DFT results

Formula & Symmetry & Theory & Result \\
\hline
Ba24Zr2TaMoO32 & P4/mmm & r2SCAN meta-GGA & calculated band gap 0.42 eV \\
Co3RuPd2 & #99 & r2SCAN meta-GGA & shear modulus 79 GPa; Young's modulus 210 GPa \\